First-principles data

Compound & Space group & Case & Functional & Remark & Result \\
\hline
gaseous Nb(NEt2)3⁻ & - & quartet, anion of: tris(diethylamido)niobium & ωB97M-V//ωB97X-D3(BJ) & - & electronic energy of the doublet relative to the quartet 0.27 eV \\
rutile germania & P4$_{2}$/mnm, No. 136 & F substitutional on O complexed with a vacancy on the O sublattice (FO–VO), ground-state configuration in each charge state & DD-r²SCAN & the supercell may bias an open shell's anisotropy; not checked against measurements & slope of the formation energy with tensile biaxial strain in the (001) plane (charge 0) -277 meV/%; slope of the formation energy with tensile strain under uniaxial stress along [100] (charge 0) -73 meV/% \\
hydrogenated a-SiC containing 42 atom % H (Si$_{40}$C$_{44}$H$_{60}$ supercell) & - & one HCl molecule, passing through one cell's bottleneck ring (9 Si, 9 C), centered 1.59 Å from the nearest glass atom before insertion, nearest contact H···H = 1.17 Å & transition-state theory on r²SCAN+rVV10 & not checked against measurements; the glass is a bond-switching model; for the intact gas, which may also react with the glass; a lower path may be missing; uncertain by an order of magnitude or more; a real film may be far more permeable & log10 of the permeability in mol/(m s Pa) (that cell's, dilute gas, 25 °C) -61.6; log10 of the permeability in mol/(m s Pa) (that cell's, dilute gas, 200 °C) -44.7; log10 of the permeability in mol/(m s Pa) (that cell's, dilute gas, 400 °C) -36.2 \\
gas-phase reaction Al(iPr-amd)Cl2 → Al(iPr-amd)Cl + Cl & - & iPr-amd: N,N'-diisopropylacetamidinate & ωB97M(2)//PBE0-D3(BJ) & not checked against measurements & reaction enthalpy at 298 K 522.3 kJ/mol \\